Computed values

compound, space group, theory, ΔEf [eV atom⁻¹]
ordered In₀.₅Ga₀.₅Sb₀.₇₅As₀.₂₅, P4mm, DFT (r2SCAN), 0.0